MS1 run on Ir3InAl2 in P4/mmm, (110) surface, 10.5 Å film (remark: doubtful: it includes the strain energy of another functional's geometry) finished: surface energy σ = 2.13 J/m2
HSE06 run on TaAsTe (001) surface in #71, 12.9 Å thin film (remark: doubtful: it includes the strain energy of another functional's geometry) finished: surface energy σ = 1.27 J/m2